DFT results

According to HSE06, Ba1 Mg3 Sn3 (space group P21/m) has a computed band gap of 0.00 eV.
According to r2SCAN+rVV10, Bi12 Rh4 Sr1 (space group Im-3) has an absorption of a small sphere in water (400 to 700 nm) of 12 μm²/μm³ and an absorption of a small sphere in water (700 to 1350 nm) of 3.3 μm²/μm³.
According to r2SCAN+rVV10, Ac4 B1 Cl5 (space group Immm) has a nearest neighbours (Ac–B) of 2.84 Å and a nearest neighbours (Ac–Cl) of 3.00 Å.
According to r²SCAN, Al1 Ce1 H2 Ir1 (space group P63/mmc) has a bulk modulus of 96 GPa.
According to r2SCAN+rVV10 shifted to the HSE06 gap, Ag3 Sc1 Te6 Y2 (space group C2/m) has a computed onset above band gap of 0.76 eV, an onset of direct absorption at 10 per μm of 2.20 eV, a direct absorption at 589 nm of 7.2 per μm and an efficiency of an ideal solar cell 0.5 μm thick by direct absorption of 13.8 %.
According to r2SCAN+rVV10, Gd1 Sb1 Zr1 (space group I4/mmm) has an absorption of a small sphere in water (400 to 700 nm) of 17 μm²/μm³ and an absorption of a small sphere in water (700 to 1350 nm) of 7.4 μm²/μm³.
According to r2SCAN+U, TlMnO3 (space group C2/c) has an energy above hull of 58 meV/atom, a density of 8.72 g/cm³ and a formation energy with spin-orbit coupling of -1.392 eV/atom.
According to r²SCAN, Ni1 P1 Sr1 (space group P63/mmc) has a wavelength (dip in reflectance) of 620 nm and a reflectance (dip in reflectance) of 50 %.
According to r2SCAN+rVV10, Ni1 Pu1 Rb1 Se3 (space group P21/m) has a field gradient Vzz (Rb) of -2.50 ×10²¹ V/m², a field gradient's asymmetry (Rb) of 0.19, a quadrupole coupling size (Rb) of 8.07 MHz, a highest NQR line (Rb) of 4.06 MHz, a field gradient Vzz (Ni) of 4.44 ×10²¹ V/m² and a field gradient's asymmetry (Ni) of 0.08.
At the r²SCAN level, Ge1 Pt3 (space group C2/m) shows an energy of formation of -0.32 eV per atom.
At the r²SCAN level, Nb1 Ru3 Ta2 (space group Pmma) shows a reflectance (450 nm) of 57 %, a reflectance (550 nm) of 55 %, a reflectance (633 nm) of 56 % and a reflectance (650 nm) of 57 %.
At the r²SCAN level, Au6 Mg5 Ni1 (space group Immm) shows a computed band gap with spin-orbit coupling of 0.00 eV.
According to r2SCAN+U, K2 Mn1 O7 P2 (space group P21/c) has a mean electron mass of 0.52 electron masses.
According to HSE06, KNaCl2 (space group R-3m) has a computed band gap of 6.54 eV.
At the r2SCAN+U+rVV10 level, C12H24Cl2N4NiO18Sr2 (space group P-1) shows an electrons per atom (filled shells, Ni 3d) of 8.2, a band centre from the valence band top (filled shells, Ni 3d) of -2.46 eV, an electrons per atom (filled shells, C 2p) of 2.1, a band centre from the valence band top (filled shells, C 2p) of -5.47 eV, an electrons per atom (filled shells, O 2p) of 4.9 and a band centre from the valence band top (filled shells, O 2p) of -3.60 eV.
According to r²SCAN, Cd1 Cu2 S1 Se3 Si1 (space group Cm) has a bulk modulus of 70 GPa.
At the r²SCAN level, Ti5CuSn3 (space group P63/mcm) shows an energy of formation of -0.38 eV per atom.
According to r2SCAN+U, Cl6 In1 Np1 Sn1 (space group P-31c) has a sizes of spin moments (with spin-orbit coupling, Np) of 3.58 μB and a net spin moment (with spin-orbit coupling) of 3.88 μB per formula unit.
According to r²SCAN, Ga1 Nb2 Pt9 (space group P4/mmm) has an electrons per atom (filled shells, Nb 4d) of 4.0, a band centre from the Fermi level (filled shells, Nb 4d) of -4.37 eV, an electrons per atom (filled shells, Pt 5d) of 8.9, a band centre from the Fermi level (filled shells, Pt 5d) of -4.26 eV, an electrons per atom (filled shells, Ga 4s) of 1.3 and a band centre from the Fermi level (filled shells, Ga 4s) of -7.57 eV.
According to r2SCAN+U, In1 Mn2 O6 Pa1 (space group R3) has a nearest neighbours (Mn–O) of 2.10 Å, a nearest neighbours (In–O) of 2.15 Å and a nearest neighbours (Pa–O) of 2.17 Å.
At the r2SCAN+rVV10 level, Ag1 Ga1 In4 Se8 (space group P-42m) shows a mean Bader basin volume (Ag) of 23.5 Å³, a mean Bader basin volume (In) of 21.0 Å³, a mean Bader basin volume (Ga) of 14.9 Å³ and a mean Bader basin volume (Se) of 33.1 Å³.
At the r2SCAN+rVV10 shifted to the HSE06 gap level, BaZnTiSe4 (space group P4/nbm) shows a refractive index at 589 nm (across c) of 2.53 and a refractive index at 589 nm (along c) of 2.65.
At the r2SCAN+rVV10 level, Tl7SbSe6 (space group R3) shows an electrons per atom (filled shells, Se 4p) of 4.5 and a band centre from the valence band top (filled shells, Se 4p) of -2.15 eV.
At the r2SCAN+U level, Ti10O13 (space group C2/m) shows a states at the Fermi level of 0.089 per eV per atom.